{"formula": "1,2,4-triazole adsorbed on hydroxylated monoclinic HfO2(-111), with 2.3 terminal OH and 2.3 bridging OH per nm²", "case": "non-dissociative adsorption, θ = 0.76 nm⁻²", "xc": "r2SCAN+rVV10", "shortest bond from adsorbate N to surface Hf [Å]": 2.34, "shortest hydrogen bond (N-H···O, from the adsorbate's H to the acceptor) [Å]": 1.83, "largest change in N-H bond length on adsorption [Å]": 0.026, "largest change in C-N bond length on adsorption [Å]": -0.016, "largest change in C-H bond length on adsorption [Å]": 0.000}